Within r2SCAN+SOC, the IrPt8 (110) surface (I4/mmm, #139) (11.7 Å film) is found to have a density of states within about 0.2 eV of the Fermi energy of 1.564 states/eV per atom.
Within DFT (r2SCAN), the WInO4 (010) surface (Cmmm, #65) (7.0 Å film) is found to have a density of states within about 0.2 eV of the Fermi energy of 0.648 states/eV per atom.